Simulation summary

Mn2Ni2PdCu in I4/mmm | DFT-PBEsol | density of states within about 0.4 eV of the Fermi level: 0.624 states/eV per atom | spin polarisation near the Fermi level: -2.54 % | largest spin moment on one atom: 3.412 μB | energy of mixing from Mn2Pd3Cu and Mn2Ni3Cu in the P4/mmm structure: 37.97 meV/atom
Ti6Pt7Al16 in Fm-3m, substitutional Co impurity at the Pt site (site 1 of 2), 1 out of 7 | DFT-r2SCAN | substitution energy: 1.49 eV
Pt2In3 in P-3m1 | DFT-HSE06 | density of states within about 0.4 eV of the Fermi level: 0.192 states/eV per atom
NiAuIn2, film, in (11-20) orientation,, ≈8 Å thick, In → Sn substitution at the outermost In sites | DFT-PBEsol | density of states within about 0.2 eV of the Fermi level: 0.553 states/eV per atom
benitoite-type BaSi4O9, substitutional Rh impurity at the Si site (4-fold site), 1 out of 8 | r²SCAN+D3(BJ)-ATM (remark: doubtful) | computed widest gap near the Fermi level: 1.386 eV
In2Ga6P7As in R3m, Sn substituting for Ga (site 5 of 6), 1 in 18 | DFT-HSE06 | computed widest gap near the Fermi level: 1.249 eV | computed gap between filled and empty levels: 0.000 eV
Co2NiAl3 in P3m1, neutral Co-on-Ni antisite, 54-atom cell | DFT-r2SCAN | mean outward shift of the defect site's first shell of neighbours: -0.005 Å
Ti3Cu4Si2 in P-62m, (10-10) slab, 20.9 Å slab | HISS (remark: doubtful: it includes the strain energy of another functional's geometry) | surface energy: 2.44 J/m²
La3Ir2 in R-3 | DFT-r2SCAN | density of states within about 0.4 eV of the Fermi level: 0.770 states/eV per atom
CsH2SI in P21/m, Se substituting for I, 1 in 6 | DFT-PBEsol | net spin moment of the cell: 1.002 μB | largest spin moment on one atom: 0.472 μB
MoInO4 in I41md | DFT-PBEsol | density of states within about 0.4 eV of the Fermi level: 0.395 states/eV per atom | spin polarisation near the Fermi level: 33.88 % | largest spin moment on one atom: 0.756 μB
MgCd2Hg2Se5 in I-4m2, (1 0 0) slab, 4.3 Å slab | DFT-HSE06 (remark: doubtful: it includes the strain energy of another functional's geometry) | surface energy: 0.22 J/m²